DFT results

We ran r2SCAN on TiMo2 in Fmmm and found that its imaginary part of the interband dielectric function at 3 eV is 20 and its imaginary part of the interband dielectric function at 5 eV is 16. We ran r2SCAN on Hf2MnZn in P4/mmm and found that its orbital-resolved DOS at EF for Hf 5d (eV⁻¹ per Hf atom) is 0.53, its orbital-resolved DOS at EF for Mn 3d (eV⁻¹ per Mn atom) is 0.43 and its orbital-resolved DOS at EF for Zn 3d (eV⁻¹ per Zn atom) is 0.019. We ran r2SCAN+rVV10 on Sc2BiTe in Pbcm and found that its imaginary part of the interband dielectric function at 0.5 eV is 6.8, its imaginary part of the interband dielectric function at 0.75 eV is 9.9, its imaginary part of the interband dielectric function at 1 eV is 9.9, its imaginary part of the interband dielectric function at 1.25 eV is 9.8, its imaginary part of the interband dielectric function at 1.5 eV is 11 and its imaginary part of the interband dielectric function at 2 eV is 10. We ran r2SCAN on Au6GaSn in R-3 and found that its n(Sn 5s) per atom summed over filled states is 1.7, its barycentre of the filled part of the Sn 5s band referenced to the Fermi energy is -7.61 eV, its n(Sn 5p) per atom summed over filled states is 2.8 and its barycentre of the filled part of the Sn 5p band referenced to the Fermi energy is -4.36 eV.